Computed values

| Compound | Symmetry | Functional | Calculated density [g/cm³] | Energy relative to the most stable decomposition products [meV atom⁻¹] | Atomization energy per atom [eV atom⁻¹] |
|---|---|---|---|---|---|
| Cu₂₁Mn₃Si₃O₁₂(PO₄)₅ | P1 | r2SCAN meta-GGA | 5.09 | 137 | 4.75 |